Computed values

HSEsol predicts that ScInN2 (No. 123) (at 3 GPa) has a theoretical electronic band gap of 1.47 eV.
r2SCAN gives GePb2O6 (No. 21) (remark: doubtful) a directional harmonic mean hole mass ⟨1/mh*⟩⁻¹ of 5.832 m₀.
vdW-DF-C09 predicts that alpha-titanium nitride bromide (No. 59) (-1.5% uniaxial strain parallel to [001]) (remark: without LO-TO splitting) has a highest-frequency Γ mode without LO–TO splitting of 654 cm^-1.
PBE gives Ta2Si3C5 (No. 156) an enthalpy of formation of -0.05 eV per atom.